DFT results

PBEsol gives t-phase ZrO₂ (space group P42/nmc) with 3.12 cation% Sr and 6.25 cation% Nb (stress-free, one quasi-random Zr29Nb2SrO64 cell) (remark: not checked against measurements) a calculated E_g (counting any defect levels) of 3.45 eV.
HSE06 on r2SCAN+rVV10 geometries predicts that zinc-blende Zn₀.₆₇Mg₀.₃₃O doped with 8.33% Na on the cation sublattice and compensated by 4.17% vacancies on the O sublattice (stress-free, one quasi-random Zn28Mg16Na4O46 cell) (remark: this method missed its lab check) has a calculated E_g (counting any defect levels) of 2.80 eV.
HSE06 on r2SCAN+rVV10 geometries predicts that t-phase HfO₂ (space group P42/nmc) with 3.12 cation% Ba and 6.25 cation% Nb (stress-free, one quasi-random Hf29Nb2BaO64 cell) (remark: not checked against measurements; the tetragonal cell is distorted, and is tetragonal only on average) has a calculated E_g (counting any defect levels) of 4.83 eV.
HSE06 on r2SCAN+rVV10 geometries predicts that ZrO₂ in the tetragonal P42/nmc structure with Al replacing 3.12% of the cations and Cl replacing 1.56% of the anions (stress-free, one quasi-random Zr31AlO63Cl cell) (remark: not checked against measurements) has a calculated E_g (counting any defect levels) of 5.52 eV.
r2SCAN+rVV10 predicts that (K,Nb)-substituted perovskite BaTiO₃ with 2 K_Ba and 2 Nb_Ti in a 8-f.u. cell (one quasi-random cell, stress-free, space group Cm) (remark: not checked against measurements) has a calculated E_g of 2.42 eV.
HSE06 on r2SCAN+rVV10 geometries predicts that calcium and germanium co-doped zinc blende AlN, 16.7 at.% Ca and 16.7 at.% Ge on the cation sublattice (stress-free, one quasi-random Al32Ca8Ge8N48 cell) (remark: this method missed its lab check) has a calculated E_g (counting any defect levels) of 3.10 eV.
HSE06 on r2SCAN+rVV10 geometries predicts that tetragonal (P42/nmc) Hf₀.₅Zr₀.₅O₂ co-doped with La on 3.12% and Gd on 3.12% of the cation sites, with compensating vacancies on 1.56% of the O sites (stress-free, one quasi-random Hf15Zr15LaGdO63 cell) (remark: not checked against measurements; the tetragonal cell is distorted, and is tetragonal only on average; 4f levels left out) has a calculated E_g (counting any defect levels) of 5.59 eV.
PBEsol predicts that antipolar orthorhombic (Pbca) ZrO2 with Se on 3.12% of the anion sites (stress-free, Zr32O62Se2 cell) (remark: not checked against measurements) has a calculated E_g (counting any defect levels) of 1.84 eV.